DFT results

compound	case	method	remark	result
SiO$_{2}$ (amorphous, 4.1 surface OH per nm²)	C atom (in a molecule with no bond to the surface; bonded to 2 F and C; one of 2 alike) of intact adsorbed hexafluorobutadiene, coverage 0.69 per nm²	HSE06 ΔSCF on r2SCAN+rVV10 geometries	not checked against measurements; one small patch, and a learned potential made the glass; the surface is metastable, as it has a lower form	core-level C 1s binding-energy shift (relative to C bonded to 2 F and C in gaseous C4F6) -0.63 eV
pristine Ru(0001)	C atom (bonded to 2 F and C, and to Ru of the surface; C-F 1.35 to 1.48 Å, C-C 1.50 Å, C-surface Ru 2.10 Å) of intact adsorbed hexafluorobutadiene, coverage 0.99 per nm²	r2SCAN ΔSCF on r2SCAN+rVV10 geometries	not checked against measurements	core-level C 1s binding-energy shift (relative to C bonded to 2 F and C in gaseous C4F6, after adding the adsorbate-free surface's work function) -3.88 eV; initial-state part of the C 1s shift (relative to C bonded to 2 F and C in gaseous C4F6, after adding the adsorbate-free surface's work function) -0.89 eV; final-state (screening) part of the C 1s shift (relative to C bonded to 2 F and C in gaseous C4F6, after adding the adsorbate-free surface's work function) -2.99 eV
hydroxylated ($\bar{1}$11) face of monoclinic-phase HfO$_{2}$ bearing 2.3 terminal and 2.3 bridging OH groups per square nanometer	C atom (in C3H5O2; bonded to 2 H and 2 C) of reacted EtCOOH (split into C3H5O2 (on Hf) and H (on O)), coverage 0.76 per nm²	HSE06 ΔSCF on r2SCAN+rVV10 geometries	not checked against measurements; other products may be lower	core-level C 1s binding-energy shift (relative to C bonded to 2 H and 2 C in gaseous EtCOOH) -0.82 eV